NaCuSnTeSe [No. 62] | r²SCAN | magnetization M 0.0 μB/atom
Ta7Tl2C6 [No. 164] | r²SCAN | magnetization M 0.0 μB/atom
TiB3O6 [No. 176] | r²SCAN | formation energy from the elements -2.7 eV per atom
Ti3VReCoO [I41md], (112) surface | r²SCAN | surface energy 2.8 J/m2
Ni3Rh2 [Immm] | r²SCAN | formation energy from the elements 0.0 eV per atom
Cu2NiIn [No. 63], (001) facet, NSP calculation | r²SCAN | vacuum work function 4.7 eV
NaTi2O4 [No. 227] | r²SCAN | formation energy from the elements -3.0 eV per atom
La2Hf2O7 pyrochlore | r²SCAN | volume per atom 14 Å³ per atom